| Crystal | Space group | Case | Functional | Remark | Result |
|---|---|---|---|---|---|
| IrO2 (iridium(IV) oxide) | P42/mnm | rutile-type structure, shear on (110) along [001], other stresses relaxed | r2SCAN meta-GGA | past the first instability in r2SCAN | true shear stress (at 31.5% shear strain) 31.4 GPa; true shear stress (at 33.9% shear strain) 32.3 GPa; true shear stress (at 35% shear strain) 32.1 GPa; true shear stress (at 36.8% shear strain) 30.9 GPa; true shear stress (at 38.5% shear strain) 0.49 GPa |
| Ge | Fd-3m | ordered alloy with Be on 1 of 16 Ge sites, neutral Ge15Be cell of symmetry F-43m, in shear on (111) along [11-2], other stresses relaxed | DFT (PBEsol) | - | true shear stress (at 1.4% shear strain) 0.44 GPa; true shear stress (at 3.5% shear strain) 1.02 GPa; true shear stress (at 7% shear strain) 1.84 GPa; true shear stress (at 10.5% shear strain) 2.64 GPa; true shear stress (at 14% shear strain) 3.38 GPa; true shear stress (at 17.5% shear strain) 4.07 GPa |
| BeTe (beryllium telluride) | F-43m | under (111)[-1-12] shear, all other stress components relaxed | DFT (PBEsol) | - | true shear stress (at 1.4% shear strain) 0.49 GPa; true shear stress (at 3.5% shear strain) 1.26 GPa; true shear stress (at 7% shear strain) 2.63 GPa; true shear stress (at 10.5% shear strain) 4.07 GPa; true shear stress (at 14% shear strain) 5.54 GPa; true shear stress (at 17.5% shear strain) 6.99 GPa |
| BaF2 (barium difluoride) | Fm-3m | cubic fluorite, shear plane (001), shear direction [100], all other σij = 0 | r2SCAN meta-GGA | - | true shear stress (at 1.4% shear strain) 0.36 GPa; true shear stress (at 3.5% shear strain) 0.91 GPa; true shear stress (at 7% shear strain) 1.82 GPa; true shear stress (at 10.5% shear strain) 2.74 GPa; true shear stress (at 14% shear strain) 3.65 GPa; true shear stress (at 17.5% shear strain) 4.54 GPa |
| Ta (elemental tantalum) | Im-3m | under (123)[-1-11] shear, all other stress components relaxed | RPBE | past the first instability in r2SCAN | true shear stress (at 17.5% shear strain) 5.95 GPa; true shear stress (at 20% shear strain) 6.10 GPa; true shear stress (at 21% shear strain) 6.09 GPa; true shear stress (at 22.8% shear strain) 5.92 GPa; true shear stress (at 24.5% shear strain) 5.49 GPa |
| Si | Fd-3m | ordered alloy with Te on 1 of 16 Si sites, neutral Si15Te cell of symmetry R3m, in shear on (111) along [11-2], other stresses relaxed | RPBE | the cell distorts with no load, and only one orientation of that was followed; a metastable form, as the cell has a lower one with no load | true shear stress (at 1.4% shear strain) 0.49 GPa; true shear stress (at 3.5% shear strain) 1.17 GPa; true shear stress (at 7% shear strain) 2.19 GPa; true shear stress (at 8.8% shear strain) 2.61 GPa; true shear stress (at 10.5% shear strain) 2.95 GPa; true shear stress (at 10.9% shear strain) 2.96 GPa |
| ZrO2 (zirconium oxide) | P21/c | baddeleyite structure, a < b < c, β = 99°, (110)[00-1] shear, all other stress components relaxed | DFT (PBEsol) | - | true shear stress (at 1.4% shear strain) 1.07 GPa; true shear stress (at 3.5% shear strain) 2.66 GPa; true shear stress (at 7% shear strain) 5.18 GPa; true shear stress (at 8.8% shear strain) 6.26 GPa; true shear stress (at 10.5% shear strain) 7.10 GPa; true shear stress (at 11.2% shear strain) 7.23 GPa |
| Ag (metallic silver) | Fm-3m | under (110)[001] shear, all other stress components relaxed | DFT (PBEsol) | past the first instability in r2SCAN | true shear stress (at 17.5% shear strain) 7.50 GPa; true shear stress (at 21% shear strain) 8.27 GPa; true shear stress (at 24.5% shear strain) 8.37 GPa; true shear stress (at 26.2% shear strain) 8.27 GPa; true shear stress (at 28% shear strain) 8.02 GPa |
| Mo5Si3 (pentamolybdenum trisilicide) | I4/mcm | W5Si3 structure, sheared on the (110) plane in the [001] direction, all other stresses zero | DFT (PBEsol) | - | true shear stress (at 21% shear strain) 16.7 GPa; true shear stress (at 24.5% shear strain) 17.0 GPa; true shear stress (at 28% shear strain) 16.7 GPa |
| Co (cobalt metal) | P63/mmc | under (10-10)[0001] shear, all other stress components relaxed | r2SCAN meta-GGA | - | true shear stress (at 1.4% shear strain) 0.92 GPa; true shear stress (at 3.5% shear strain) 2.16 GPa; true shear stress (at 5.2% shear strain) 3.01 GPa; true shear stress (at 6.1% shear strain) 3.36 GPa; true shear stress (at 7% shear strain) 3.67 GPa; true shear stress (at 7.9% shear strain) 3.86 GPa |
| CdS | P63mc | wurtzite structure, in shear on (0001) along [1-100], other stresses relaxed | RPBE | - | true shear stress (at 1.4% shear strain) 0.21 GPa; true shear stress (at 3.5% shear strain) 0.53 GPa; true shear stress (at 7% shear strain) 1.04 GPa; true shear stress (at 10.5% shear strain) 1.52 GPa; true shear stress (at 14% shear strain) 1.97 GPa; true shear stress (at 17.5% shear strain) 2.36 GPa |
| Cu6 Sn5 | C2/c | η′-phase structure, axes b < c < a, β = 98°, in shear on (110) along [-110], other stresses relaxed | RPBE | - | true shear stress (at 1.4% shear strain) 0.44 GPa; true shear stress (at 3.5% shear strain) 1.08 GPa; true shear stress (at 7% shear strain) 2.14 GPa; true shear stress (at 10.5% shear strain) 3.13 GPa; true shear stress (at 14% shear strain) 3.92 GPa; true shear stress (at 17.5% shear strain) 4.46 GPa |